Simulation summary

Q: What does DFT-PBE give for the (11-20) surface of AgCuAl2 (P-6m2) (7.1 Å film) (remark: doubtful)?
A: The density of electronic states g(E) within roughly 0.2 eV on either side of the Fermi level is 0.318 states/eV per atom.

Q: What does DFT-PBEsol give for the (11-20) face of hexagonal YAuZn4 (P6/mmm) (4.4 Å thick film) (remark: doubtful)?
A: The density of electronic states g(E) within roughly 0.2 eV on either side of the Fermi level is 0.602 states/eV per atom.